Simulation summary

Crystal	Case	Method	Remark	Result
Nd-doped antipolar orthorhombic Pbca ZrO2 with 6.25% Nd on the cation sites and 1.56% charge-compensating O vacancies on the O sites	+2% biaxial strain relative to the polar phase's (111) plane, lowest-energy orientation for this phase, one Zr30Nd2O63 SQS cell	HSE06 on r²SCAN+rVV10 geometries	not checked against measurements; 4f levels left out	calculated band gap (counting any defect levels) 5.21 eV
Gd,Ti-codoped t-Hf0.5Zr0.5O2 (P42/nmc) with 6.25% Gd and 3.12% Ti on the cation sublattice and 1.56% of O sites vacant for charge compensation	zero external stress, random alloy modelled by one Zr15Hf14Gd2TiO63 SQS	HSE06 hybrid DFT	not checked against measurements; 4f levels left out	calculated band gap (counting any defect levels) 5.42 eV
monoclinic (P21/c) ZrO2 with Y on 12.5% of the cation sites, Ge on 6.25% of the cation sites and compensating vacancies on 3.12% of the O sites	stress-free, one quasi-random Zr26Y4Ge2O62 cell	HSE06 on r²SCAN+rVV10 geometries	not checked against measurements	calculated band gap (counting any defect levels) 5.01 eV
NaCl-type AlN with 25% Be and 25% Ti substitution on the cation sublattice	zero external stress, random alloy modelled by one Al24Be12Ti12N48 SQS	HSE06 on r²SCAN+rVV10 geometries	this method missed its lab check	calculated band gap (counting any defect levels) 2.00 eV
polar orthorhombic (Pca21) ZrO2 with Ba on 6.25% of the cation sites and compensating vacancies on 3.12% of the O sites	clamped to the polar phase's (111) plane at -2% biaxial strain, in its own lowest orientation, one quasi-random Zr30Ba2O62 cell	GGA-PBEsol	not checked against measurements	calculated band gap (counting any defect levels) 3.69 eV
(Nd, Al) co-substituted perovskite BaTiO3 (4 Nd on Ba sites and 4 Al on Ti sites per 8 formula units)	one SQS, cell shape and volume relaxed to zero stress, space group Cc	HSE06 on r²SCAN+rVV10 geometries	not checked against measurements; 4f levels left out	calculated band gap 3.83 eV
monoclinic (P21/c) HfO2 with Mg on 6.25% of the cation sites and W on 6.25% of the cation sites	stress-free, one quasi-random Hf28Mg2W2O64 cell	r²SCAN+rVV10	not checked against measurements	calculated band gap (counting any defect levels) 2.79 eV
antipolar orthorhombic (Pbca) ZrO2 co-doped with 3.12 cat.% Y and 3.12 cat.% V	zero external stress, random alloy modelled by one Zr30YVO64 SQS	HSE06 on r²SCAN+rVV10 geometries	not checked against measurements	calculated band gap (counting any defect levels) 3.16 eV
O-deficient, N-doped monoclinic Hf0.5Zr0.5O2 (P21/c), 3.12% of anion sites holding N and 1.56% of O sites empty for charge neutrality	+2% biaxial strain relative to the polar phase's (111) plane, lowest-energy orientation for this phase, one Hf16Zr16O61N2 SQS cell	HSE06 on r²SCAN+rVV10 geometries	not checked against measurements	calculated band gap (counting any defect levels) 4.70 eV
Hf0.25Zr0.75O2:Ba (Pca2₁, 3.12% cation-site substitution, 1.56% of O sites vacant for charge balance)	cell relaxed to zero stress, single Zr24Hf7BaO63 SQS, lowest-energy polarization inversion path found with no imposed uniformity, 32 f.u.	HSE06 on r²SCAN+rVV10 geometries	-	calculated band gap (at the transition state) 5.27 eV
layered hexagonal (held flat) AlN with Mg on 25% of the cation sites and Hf on 25% of the cation sites, with the dopants filling whole columns along c	Al24Mg12Hf12N48 cell at its equilibrium lattice parameters	HSE06 on r²SCAN+rVV10 geometries	this method missed its lab check	calculated band gap (counting any defect levels) 2.97 eV
rs-MgO (16-f.u. supercell, 2 Mg replaced with Cd)	one quasi-random cell, stress-free, space group Fmmm	DD-PBE0 on r²SCAN+rVV10 geometries	not checked against measurements	calculated band gap 6.26 eV
antipolar orthorhombic (Pbca) HfO2 co-doped with 6.25 cat.% Y and 6.25 cat.% Ta	-2% biaxial strain relative to the polar phase's (001) plane, lowest-energy orientation for this phase, one Hf28Y2Ta2O64 SQS cell	HSE06 on r²SCAN+rVV10 geometries	not checked against measurements	calculated band gap (counting any defect levels) 5.36 eV
Mg-doped antipolar orthorhombic Pbca Hf0.5Zr0.5O2 with 6.25% Mg on the cation sites and 3.12% charge-compensating O vacancies on the O sites	0% biaxial strain relative to the polar phase's (001) plane, lowest-energy orientation for this phase, one Hf15Zr15Mg2O62 SQS cell	HSE06 on r²SCAN+rVV10 geometries	not checked against measurements	calculated band gap (counting any defect levels) 5.35 eV
zinc blende ZnO with Na on 4.17% of the cation sites and compensating vacancies on 2.08% of the O sites	stress-free, one quasi-random Zn46Na2O47 cell	GGA-PBEsol	the same calculation in HSE06 missed its lab check	calculated band gap (counting any defect levels) 0.60 eV
perovskite SrZrO3 with 1 Mg for Sr in 8 formula units	stress-free, space group Pm	HSE06 on r²SCAN+rVV10 geometries	not checked against measurements	calculated band gap 5.37 eV